Calculated properties

Task: estimate the scalar-relativistic r2SCAN result for an isolated pair of neutral Mn and Ag atoms (lowest electronic state found, relative to the separate atoms) (remark: not checked against measurements).
Answer: interaction energy (1.2 Å apart) 54.52 eV, interaction energy (1.3 Å apart) 35.45 eV, interaction energy (1.4 Å apart) 23.11 eV, interaction energy (1.5 Å apart) 15.06 eV, interaction energy (1.6 Å apart) 9.242 eV and interaction energy (1.8 Å apart) 2.937 eV

Task: estimate the scalar-relativistic CCSD(T) result for an isolated pair of neutral Na and Xe atoms (lowest electronic state found, relative to the separate atoms) (remark: not checked against measurements; the basis may hold a barely bound electron too tightly).
Answer: interaction energy (0.35 Å apart) 3002.1 eV

Q: What does scalar-relativistic PBE0 give for a pair of neutral Ni and Cd atoms in vacuum (lowest state found, referenced to the free atoms) (remark: not checked against measurements)?
A: The interaction energy (2.2 Å apart) is -0.151 eV and the interaction energy (2.4 Å apart) is -0.539 eV.

Task: estimate the scalar-relativistic PBE0 result for an isolated pair of neutral Cl and Rb atoms (lowest electronic state found, relative to the separate atoms) (remark: not checked against measurements).
Answer: interaction energy (1.8 Å apart) 4.657 eV, interaction energy (2 Å apart) -0.065 eV and interaction energy (2.2 Å apart) -2.534 eV

Q: What does scalar-relativistic ωB97M-V give for a pair of neutral Co and I atoms in vacuum (lowest state found, referenced to the free atoms) (remark: not checked against measurements)?
A: The interaction energy (1.3 Å apart) is 41.37 eV, the interaction energy (1.4 Å apart) is 26.13 eV, the interaction energy (1.5 Å apart) is 16.16 eV, the interaction energy (1.6 Å apart) is 9.431 eV, the interaction energy (1.8 Å apart) is 1.991 eV and the interaction energy (2 Å apart) is -1.195 eV.

Task: estimate the scalar-relativistic Hartree-Fock result for a pair of neutral Xe and Ir atoms in vacuum (lowest state found, referenced to the free atoms) (remark: not checked against measurements).
Answer: interaction energy (0.9 Å apart) 538.5 eV, interaction energy (1 Å apart) 345.2 eV and interaction energy (1.1 Å apart) 222.5 eV

Task: estimate the scalar-relativistic r2SCAN result for a pair of neutral Li and Na atoms in vacuum (lowest state found, referenced to the free atoms) (remark: not checked against measurements).
Answer: interaction energy (1.2 Å apart) 5.785 eV, interaction energy (1.3 Å apart) 4.236 eV, interaction energy (1.4 Å apart) 3.179 eV, interaction energy (1.5 Å apart) 2.411 eV, interaction energy (1.6 Å apart) 1.819 eV and interaction energy (1.8 Å apart) 0.940 eV

Q: What does scalar-relativistic CCSD(T) give for a pair of neutral Kr and Rb atoms in vacuum (lowest state found, referenced to the free atoms) (remark: not checked against measurements)?
A: The interaction energy (1.3 Å apart) is 69.96 eV, the interaction energy (1.4 Å apart) is 51.30 eV, the interaction energy (1.5 Å apart) is 38.22 eV, the interaction energy (1.6 Å apart) is 28.22 eV, the interaction energy (1.8 Å apart) is 15.41 eV and the interaction energy (2 Å apart) is 8.324 eV.

Q: What does scalar-relativistic PBE0 give for a pair of neutral Ni and I atoms in vacuum (lowest state found, referenced to the free atoms) (remark: not checked against measurements)?
A: The interaction energy (0.7 Å apart) is 687.2 eV, the interaction energy (0.8 Å apart) is 420.5 eV, the interaction energy (0.9 Å apart) is 257.0 eV, the interaction energy (1 Å apart) is 155.9 eV, the interaction energy (1.1 Å apart) is 95.96 eV and the interaction energy (1.2 Å apart) is 60.23 eV.

Task: estimate the scalar-relativistic ωB97M-V result for a pair of neutral Ge and Cd atoms in vacuum (lowest state found, referenced to the free atoms) (remark: not checked against measurements).
Answer: interaction energy (0.3 Å apart) 9451.7 eV, interaction energy (0.4 Å apart) 4449.5 eV, interaction energy (0.45 Å apart) 3182.1 eV, interaction energy (0.5 Å apart) 2262.0 eV, interaction energy (0.6 Å apart) 1222.3 eV and interaction energy (0.7 Å apart) 719.8 eV

Task: estimate the scalar-relativistic PBE0 result for a pair of neutral He and Tc atoms in vacuum (lowest state found, referenced to the free atoms) (remark: not checked against measurements).
Answer: interaction energy (2.2 Å apart) 0.304 eV, interaction energy (2.4 Å apart) 0.201 eV and interaction energy (2.6 Å apart) 0.129 eV

Q: What does scalar-relativistic LDA give for an isolated pair of neutral Mn and Hf atoms (lowest electronic state found, relative to the separate atoms) (remark: not checked against measurements)?
A: The interaction energy (0.7 Å apart) is 643.8 eV, the interaction energy (0.8 Å apart) is 354.9 eV and the interaction energy (0.9 Å apart) is 199.5 eV.